Crystal; Case; Theory; Remark; Result
reaction Ru(tmm)(CO)3* + O* → Ru(tmm)(CO)2* + CO2* on Ru(0001); tmm: trimethylenemethane; r2SCAN+rVV10//rev-vdW-DF2; this method puts whole depositions too far uphill; reaction energy with each species adsorbed separately 0.66 eV
rearrangement of adsorbed Ta(NH3)Br4 to adsorbed Ta(HBr)(NH2)Br3 on the N-terminated (10-11) surface of ε-TaN; -; optB88-vdW//rev-vdW-DF2; this method puts whole depositions too far uphill; reaction energy with each species adsorbed separately 1.27 eV
F-transfer step from adsorbed Zn(C2H5)2F to the Mo(110) surface, Zn(C2H5)2F* → Zn(C2H5)2* + F*; -; rev-vdW-DF2; "this method puts whole depositions too far uphill; a bond is so stretched that an adsorbate may be little more than its pieces"; reaction energy with each species adsorbed separately -0.21 eV
α-cristobalite SiO2(101) with 4.9 single silanols per nm²; "reaction O-GaMe2* → O-Ga(CH2)* + CH4 (hydrogen transfer between ligands; following O-H* + GaMe3 → O-GaMe2* + CH4; the grafted Ga is bonded to one O and one OH of the surface), 1.63 nm² cell"; ωB97M-V//r2SCAN+rVV10 with a CCSD(T) cluster correction; "not checked against measurements; other bonds change too"; "net reaction energy to the desorbed, separated products -0.31 eV; ΔEr to the adsorbed product state, prior to desorption -0.46 eV; energy required to desorb the gaseous product 0.15 eV"
bare Cu(111); "reaction BuPO3H2 → C4H10O3P* + H* (by C-H scission; BuPO3H2 = butylphosphonic acid), 1.48 nm² cell"; rev-vdW-DF2//r2SCAN+rVV10; not checked against measurements; reaction energy with the products still adsorbed and the surface annealed, referenced to the separated reactants -0.22 eV
C2H4(ads) → CH2CH(ads) + H(ads) on Si-terminated C54-phase TiSi2(111); -; rev-vdW-DF2; not checked against measurements; reaction energy with each species adsorbed separately 0.00 eV
surface reaction RhCl(CO)2* + Al* ⟶ Rh(CO)2* + AlCl* on the Rh(211) slab; -; RPBE//rev-vdW-DF2; this method puts whole depositions too far uphill; reaction energy with each species adsorbed separately -0.86 eV
the reaction Ir(hfac)(CO)2* + O* → Ir(CF3C(O)CC(CF3)O)(CO)2* + OH* on Ir(111); hfac: hexafluoroacetylacetonate; RPBE//rev-vdW-DF2; this method puts whole depositions too far uphill; reaction energy with each species adsorbed separately 0.05 eV